r²SCAN+rVV10 gives the neutral point defect Sn_Ti in cubic Pd1 Sn1 Ti6 in Pm3̄ (pure-element reservoirs, 32-atom supercell) a ΔEf of 0.1 eV.

r²SCAN+rVV10 predicts that the neutral point defect Va_Cl (site 2 of 2) in monoclinic Cl2 Mo1 O2 in Cc (pure-element reservoirs, 30-atom supercell) has a ΔEf of 1.9 eV.

WC gives the neutral point defect Va_Ba (next to 3 Ge and 1 Si) in rhombohedral ordered Ba₂Si₀.₅Ge₀.₅ in R3̄m (pure-element reservoirs, 24-atom supercell) (remark: doubtful: it includes the strain energy of another functional's geometry) a ΔEf of 1.9 eV.

HSE06 predicts that the neutral point defect Cᵢ in tetragonal Ag1 Hf2 Pd3 in P4mm (pure-element reservoirs, 24-atom supercell) (remark: doubtful: it includes the strain energy of another functional's geometry) has a ΔEf of 1.4 eV.

r²SCAN+rVV10 predicts that the neutral point defect Va_Ga (5-fold site) in monoclinic Ga2 In3 N8 Sc3 in Cm (pure-element reservoirs, 48-atom supercell) has a ΔEf of 4.6 eV.

r2SCAN predicts that the neutral point defect Zn_Mg in orthorhombic Mg1 Sr5 Zn2 in Fmmm (pure-element reservoirs, 32-atom supercell) has a ΔEf of -0.1 eV.

WC gives the neutral point defect Va_Ga (site 2 of 4) in tetragonal Au3 Ga5 La2 in P4̄m2 (pure-element reservoirs, 30-atom supercell) (remark: doubtful: it includes the strain energy of another functional's geometry) a ΔEf of 1.0 eV.

PET-OMat-S (machine-learned potential) gives the neutral point defect Sn_Mn in tetragonal Ba1 Mn2 Sn2 in I4/mmm (pure-element reservoirs, 25-atom supercell) a ΔEf of -0.1 eV.